DFT results

crystal  space group  case  functional  remark  result
fluorite calcium difluoride  -  P on the F site  DFT-HSE06  -  displacement of P from the lattice site in charge state +1 2.47 Å
low-density SiO2 glass  -  reaction Si-O + HCl → Si-Cl + H-O of one molecule with one Si-O bond, mean over 3 typical bonds  r2SCAN on r2SCAN+rVV10 geometries  barely checked against measurements; the glass is a bond-switching model; probably about 0.2 eV too low, to judge by coupled cluster on molecules  transition state energy ETS (referenced to the free gas and pristine glass) 1.91 eV; energy barrier relative to the most stable pre-reaction complex at the bond 2.05 eV
fluorinated m-HfO2(-111) (18.3 F nm⁻²) after 4.6 nm⁻² O → 2 F exchanges  -  one impact of a neutral 25 eV Ar atom, incident along the normal, aimed at a point 0.1 Å from the highest Hf atom, on a line that passes 1.35 Å from F 1.2 Å above the top and 1.67 Å from F 1.0 Å above the top, slab at 0 K  r2SCAN molecular dynamics  the total energy wasn't well conserved; one trajectory, not a mean  kinetic energy of the retained atoms at the end of the 429 fs run 5.83 eV; rise in the system's potential energy when the run ends at 429 fs 7.45 eV; accumulated damping loss E_damp to the surrounding solid at the last time step (t = 429 fs) 5.06 eV
glassy HfOF2  -  reaction Hf* + TMEDA(g) → Hf(TMEDA)* (TMEDA = tetramethylethylenediamine) at a top Hf atom (originally bonded to 6 F), 1.39 nm² cell  r2SCAN+rVV10  not checked against measurements; one site of one small amorphous model  energy change on ligand uptake -2.20 eV
rutile stannic oxide  -  Zn on the Sn site, charge -1, spin 1/2, about Cs symmetry, nucleus: Sn with 6 O at 2.02 to 2.09 Å, 4.82 Å from the atom with the most spin, mean of 2 alike  PBEsol on HSE06 geometries  the isotropic part lacks core polarization  a_iso(¹¹⁹Sn) 34.8 MHz; A_dip(¹¹⁹Sn) (A∥ = A_iso + 2A_dip) -0.22 MHz
polar orthorhombic (Pca21) ZrO2 with Ce on 6.25% of the cation sites  -  clamped to the polar phase's (001) plane at +2% biaxial strain, in its own lowest orientation, one quasi-random Zr30Ce2O64 cell  r2SCAN+rVV10  not checked against measurements  shortest cell edge in the pseudocubic setting 5.026 Å; median of the three pseudocubic lattice parameters 5.189 Å; largest of the three pseudocubic cell lengths 5.394 Å
tetragonal SrTiO3  I4/mcm  Mn on Ti's site, charge -1, spin 2, about C1 symmetry, nucleus: O with 1 Ti at 1.93 Å, 1 Mn at 1.95 Å and 4 Sr at 2.62 to 2.87 Å, 1.95 Å from the atom with the most spin  DFT-HSE06  some of the distortion may be the host's own  ¹⁷O principal hyperfine coupling constant (smallest in magnitude) -0.63 MHz; oxygen-17 hyperfine interaction tensor eigenvalue with the middle absolute value -3.04 MHz; principal component of A(¹⁷O) with the largest absolute value -3.81 MHz; core correction A1c to the ¹⁷O Fermi-contact hyperfine coupling 0.34 MHz
amorphous oxide of Ga and Zn in the atomic ratio 1:1  -  Ga atom (bonded to 4 O at 1.86 to 1.89 Å), defect-free, quenched sample 5  LAK on r2SCAN geometries  such values missed their lab check; a learned potential made the glass; the sign means little, as η is near 1  nuclear quadrupole coupling constant C_Q of ⁷¹Ga 12.4 MHz
the reaction Ru(cymene)* → Ru(cyclo[C(C(CH3)2)CHCHC(CH3)CHCH])* + H* on Ru(0001)  -  cymene: p-cymene  harmonic transition-state theory on RPBE//rev-vdW-DF2  an adsorbate's ring lies on the surface, and has nearly left its metal  base-10 logarithm of the per-site reverse rate constant in s⁻¹ at 300 °C and unit coverages 7.7
CH2OH(ads) on Ir(111) at a preadsorbed hfac coverage of 1.9 nm⁻²  -  1.61 nm² cell, hfac: hexafluoroacetylacetonate  r2SCAN+rVV10//rev-vdW-DF2  the same calculation in rev-vdW-DF2 missed its lab check on clean surfaces; the clean surface's cell may differ in width  adsorption energy relative to that on the clean surface (positive = destabilized) -0.05 eV
reaction CH2C(CH2)NC* → CH2CCH2* + CN* on Ni-terminated δ-Ni2Si(100) (axes b < a < c) precovered with 8.6 SiCl per nm²  -  1.05 nm² cell  harmonic transition-state theory on rev-vdW-DF2  this method missed its lab check on clean surfaces' barriers; the layer has a lower arrangement that the search missed; the layer rearranges into a higher form than its reference, and a lower one may exist  lg(k_fwd/s⁻¹) at 200 °C -3.8; lg(k_fwd/s⁻¹) at 300 °C -1.2; lg(k_fwd/s⁻¹) at 400 °C 0.6
β-Si3N4(0001) functionalized with NH2 at 6.0/nm² and NH at 6.0/nm²  -  band of the Si-C stretch of CH3 bonded to Si (the lower in wavenumber of 2 such; one mode per cell) at the reacting site after the step N-H* + SiMe2(NMe2)2 → N-SiMe(NMe2)2* + CH4, 1.5 nm² cell  DFT-PBEsol  such values missed their lab check in r2SCAN+rVV10; the product may have lower forms  harmonic wavenumber 700 cm-1